DFT results

| Formula | Symmetry | Case | Functional | Remark | Result |
|---|---|---|---|---|---|
| CuAl2 | I4/mcm | dissolved Si, rich limits set by the pure elements or spontaneous vacancies, ignoring other compounds | r2SCAN | this method missed its lab check; this route is in doubt | Cu-rich equilibrium activation enthalpy of diffusion via V_Al, with its most stable site as the zero of energy 1.85 eV; Q (V_Al mechanism, equilibrium, Al-rich, from the most stable site) 2.16 eV |
| ruthenium aluminide | Pm3̄m | platinum impurity atoms dissolved, rich conditions defined by equilibrium with the elemental solids or by vacancy formation energies falling to zero, other intermetallic or compound phases disregarded | r2SCAN | this method missed its lab check; this route is in doubt | Ru-rich equilibrium activation enthalpy of diffusion via V_Al, with its most stable site as the zero of energy 7.24 eV; Q (V_Al mechanism, equilibrium, Al-rich, from the most stable site) 11.50 eV |
| Al3Sc | Pm-3m | dissolved W, rich limits set by the pure elements or spontaneous vacancies, ignoring other compounds | RPBE on r2SCAN geometries | the same calculation in r2SCAN missed its lab check | Q (V_Al mechanism, equilibrium, Al-rich, from the most stable site) 4.16 eV; Sc-rich equilibrium activation enthalpy of diffusion via V_Al, with its most stable site as the zero of energy 2.79 eV |
| titanium trialuminide | I4/mmm | zirconium impurity atoms dissolved, rich conditions defined by equilibrium with the elemental solids or by vacancy formation energies falling to zero, other intermetallic or compound phases disregarded | PBEsol on r2SCAN geometries | the same calculation in r2SCAN missed its lab check; this route is in doubt | Ti-rich equilibrium activation enthalpy of diffusion via V_Al, with its most stable site as the zero of energy 3.07 eV; Q (V_Al mechanism, equilibrium, Al-rich, from the most stable site) 5.77 eV |